DFT results

compound & symmetry & method & me* [m0] \\
\hline
RbSrBeCl5 & C2/c & r²SCAN+rVV10 & 0.49 \\
WMnSr2O6 & P2_1/c & r²SCAN+U & 2.70 \\
C17H11N5O2 & P-1 & r²SCAN+rVV10 & 5.60 \\
TaTlTeO6 & P312 & r²SCAN & 0.68 \\
Mn7F16 & R-3 & r²SCAN+U & 24.00 \\
UAc3K4S8 & R-3m & r²SCAN+rVV10 & 0.63 \\
Tl3Nd2YTe6 & C2/m & r²SCAN+rVV10 & 0.61 \\
C12H12CdI2N6 & P-1 & r²SCAN+rVV10 & 7.50 \\
HgMg3S4 & Pmn2_1 & r²SCAN & 0.31 \\
Ge3As2P & C2/m & r²SCAN+rVV10 & 0.28 \\
C11H11BrO2 & P-1 & r²SCAN+rVV10 & 11.00 \\
VSiF6 & R-3 & r²SCAN+U & 4.20 \\
SrMoO3(HAsO4)·H2O & C2/c & r²SCAN & 1.80 \\
Rb2Ti(BO3)2 & R-3m & r²SCAN & 1.70 \\
BaIn2O4 & Pnma & r²SCAN & 0.28 \\
MoO2Cl2·H2O & Pmn2_1 & r²SCAN+rVV10 & 3.50 \\